{"compound": "K2PtSe2", "space_group": "Immm, no. 71", "method": "DFT-LDA", "formation energy per atom [eV per atom]": -0.93}
{"compound": "MoTe2", "system": "isolated sheet", "method": "LDA (VWN)", "calculated minimum direct band gap [eV]": 1.107}